Computed values

Q: What does r2SCAN+U+rVV10 give for F12 Mn1 Mo2 (P-1)?
A: The elastic constant (C24) is 4.1 GPa, the elastic constant (C25) is 0.1 GPa, the elastic constant (C26) is 0.4 GPa, the elastic constant (C34) is 2.4 GPa, the elastic constant (C35) is -2.6 GPa and the elastic constant (C36) is 2.5 GPa.

Task: estimate the r2SCAN+rVV10 result for P1 S4 Sc1 (P21/c).
Answer: elastic constant (C11) 33.0 GPa, elastic constant (C12) 14.4 GPa, elastic constant (C13) 27.6 GPa, elastic constant (C22) 79.8 GPa, elastic constant (C23) 6.9 GPa and elastic constant (C33) 60.3 GPa

Q: What does r²SCAN give for N1 Nd3 S3 (Pnma)?
A: The elastic constant (C11) is 85.0 GPa, the elastic constant (C12) is 50.1 GPa, the elastic constant (C13) is 29.5 GPa, the elastic constant (C22) is 143 GPa, the elastic constant (C23) is 49.8 GPa and the elastic constant (C33) is 87.0 GPa.

Q: What does r²SCAN give for Al1 La1 O3 (P-1)?
A: The elastic constant (C11) is 178 GPa, the elastic constant (C12) is 59.0 GPa, the elastic constant (C13) is 81.4 GPa, the elastic constant (C22) is 187 GPa, the elastic constant (C23) is 79.2 GPa and the elastic constant (C33) is 223 GPa.

Q: What does r2SCAN+rVV10 give for C14H4S12 (P-1)?
A: The elastic constant (C44) is 10.9 GPa, the elastic constant (C55) is 9.5 GPa, the elastic constant (C66) is 10.5 GPa, the elastic constant (C14) is 2.5 GPa, the elastic constant (C15) is -10.4 GPa and the elastic constant (C16) is -1.1 GPa.

Q: What does r2SCAN+U give for CaNiRhO4 (C2/c)?
A: The elastic constant (C11) is 113 GPa, the elastic constant (C12) is 97.3 GPa, the elastic constant (C13) is 109 GPa, the elastic constant (C22) is 214 GPa, the elastic constant (C23) is 143 GPa and the elastic constant (C33) is 235 GPa.

Q: What does r²SCAN give for Sc3 Se2 Te1 (Immm)?
A: The elastic constant (C11) is 127 GPa, the elastic constant (C12) is 25.0 GPa, the elastic constant (C13) is 81.5 GPa, the elastic constant (C22) is 186 GPa, the elastic constant (C23) is 26.1 GPa and the elastic constant (C33) is 131 GPa.

Q: What does r2SCAN+rVV10 give for BaLaAgTe3 (Cmcm)?
A: The elastic constant (C11) is 74.2 GPa, the elastic constant (C12) is 28.7 GPa, the elastic constant (C13) is 18.1 GPa, the elastic constant (C22) is 51.4 GPa, the elastic constant (C23) is 24.0 GPa and the elastic constant (C33) is 66.4 GPa.

Task: estimate the r²SCAN result for Cu1 H4 K3 (Pmmn) (remark: elastically unstable).
Answer: elastic constant (C44) 13.1 GPa, elastic constant (C55) -16.6 GPa and elastic constant (C66) 18.1 GPa

Q: What does r²SCAN give for B1 Ba2 Ir2 Sn2 (C2/m)?
A: The elastic constant (C46) is -0.1 GPa.

Q: What does r2SCAN+rVV10 give for Mn1 Te4 Ti1 (P-3m1)?
A: The elastic constant (C11) is 76.3 GPa, the elastic constant (C12) is 18.9 GPa, the elastic constant (C13) is 20.4 GPa, the elastic constant (C33) is 30.2 GPa, the elastic constant (C44) is 10.3 GPa and the elastic constant (C14) is -5.5 GPa.

Task: estimate the r²SCAN result for Y4Ni6Al23 (C2/m).
Answer: elastic constant (C44) 89.8 GPa, elastic constant (C55) 71.2 GPa, elastic constant (C66) 82.6 GPa, elastic constant (C15) -3.2 GPa, elastic constant (C25) 1.0 GPa and elastic constant (C35) 7.2 GPa

Q: What does r²SCAN give for Ga5 Hf1 Zn2 (C2/m)?
A: The elastic constant (C11) is 150 GPa, the elastic constant (C12) is 35.9 GPa, the elastic constant (C13) is 78.0 GPa, the elastic constant (C22) is 131 GPa, the elastic constant (C23) is 70.6 GPa and the elastic constant (C33) is 118 GPa.

Q: What does r²SCAN give for Er3 P4 Pd7 (C2/m)?
A: The elastic constant (C44) is 69.4 GPa, the elastic constant (C55) is 52.8 GPa, the elastic constant (C66) is 62.7 GPa, the elastic constant (C15) is -7.0 GPa, the elastic constant (C25) is -2.6 GPa and the elastic constant (C35) is 6.7 GPa.

Task: estimate the r²SCAN result for Ho5Ru19P12 (P-62m).
Answer: elastic constant (C11) 346 GPa, elastic constant (C12) 201 GPa, elastic constant (C13) 156 GPa, elastic constant (C33) 325 GPa and elastic constant (C44) 122 GPa

Q: What does r²SCAN give for Au1 Ca2 Pd1 (Fm-3m)?
A: The elastic constant (C11) is 84.9 GPa, the elastic constant (C12) is 42.6 GPa and the elastic constant (C44) is 25.8 GPa.

Task: estimate the r2SCAN+U+rVV10 result for C6H13Cl2Fe2NO11 (Cc).
Answer: elastic constant (C44) 11.8 GPa, elastic constant (C55) 8.4 GPa, elastic constant (C66) 6.7 GPa, elastic constant (C15) 2.2 GPa, elastic constant (C25) -0.6 GPa and elastic constant (C35) -0.3 GPa

Task: estimate the r²SCAN result for InAsO4·H2O (P-1).
Answer: elastic constant (C24) 4.1 GPa, elastic constant (C25) -1.7 GPa, elastic constant (C26) 5.9 GPa, elastic constant (C34) -9.7 GPa, elastic constant (C35) -2.4 GPa and elastic constant (C36) -5.1 GPa

Q: What does r²SCAN give for La2 O7 Sb1 Sc1 (Imma)?
A: The elastic constant (C11) is 274 GPa, the elastic constant (C12) is 102 GPa, the elastic constant (C13) is 113 GPa, the elastic constant (C22) is 296 GPa, the elastic constant (C23) is 117 GPa and the elastic constant (C33) is 269 GPa.

Task: estimate the r²SCAN result for Ti2NbSi6 (C222).
Answer: elastic constant (C44) 118 GPa, elastic constant (C55) 117 GPa and elastic constant (C66) 152 GPa

Task: estimate the r²SCAN result for Er4 O26 S4 Te4 (P-1).
Answer: elastic constant (C45) -0.9 GPa, elastic constant (C46) -0.4 GPa and elastic constant (C56) -0.2 GPa

Q: What does r2SCAN+U give for Fe2 In1 O6 Sn1 (P1)?
A: The elastic constant (C24) is 5.1 GPa, the elastic constant (C25) is -2.7 GPa, the elastic constant (C26) is -2.3 GPa, the elastic constant (C34) is 2.4 GPa, the elastic constant (C35) is -3.7 GPa and the elastic constant (C36) is -1.6 GPa.

Q: What does r2SCAN+U give for Fe1 O24 P6 Sn2 V3 (P1)?
A: The elastic constant (C11) is 98.4 GPa, the elastic constant (C12) is -6.1 GPa, the elastic constant (C13) is 37.6 GPa, the elastic constant (C22) is 98.3 GPa, the elastic constant (C23) is 38.5 GPa and the elastic constant (C33) is 127 GPa.

Q: What does r2SCAN+rVV10 give for GdAs (Fm-3m)?
A: The elastic constant (C11) is 195 GPa, the elastic constant (C12) is 22.9 GPa and the elastic constant (C44) is 41.5 GPa.

Q: What does r²SCAN give for Pd1 Pt1 Sr6 (R-3)?
A: The elastic constant (C15) is -0.3 GPa.

Task: estimate the r2SCAN+rVV10 result for BaCr2Se4 (Pmmn).
Answer: elastic constant (C44) 20.7 GPa, elastic constant (C55) 32.7 GPa and elastic constant (C66) 15.2 GPa

Q: What does r2SCAN+rVV10 give for La3BiPO (P21/m)?
A: The elastic constant (C46) is 1.1 GPa.

Task: estimate the r²SCAN result for Ca1 Mg1 Zn4 (F-43m).
Answer: elastic constant (C11) 70.6 GPa, elastic constant (C12) 56.8 GPa and elastic constant (C44) 43.2 GPa

Q: What does r²SCAN give for Co3 Ir2 (C2/m)?
A: The elastic constant (C46) is -5.1 GPa.

Task: estimate the r²SCAN result for Lu1 Ru1 (Pm-3m).
Answer: elastic constant (C11) 240 GPa, elastic constant (C12) 84.3 GPa and elastic constant (C44) 45.7 GPa

Task: estimate the r²SCAN result for Zr6CuO (P-1).
Answer: elastic constant (C11) 208 GPa, elastic constant (C12) 78.6 GPa, elastic constant (C13) 69.7 GPa, elastic constant (C22) 194 GPa, elastic constant (C23) 69.3 GPa and elastic constant (C33) 206 GPa

Task: estimate the r²SCAN result for MgCo6Ga5 (Immm).
Answer: elastic constant (C11) 289 GPa, elastic constant (C12) 98.1 GPa, elastic constant (C13) 47.1 GPa, elastic constant (C22) 259 GPa, elastic constant (C23) 102 GPa and elastic constant (C33) 287 GPa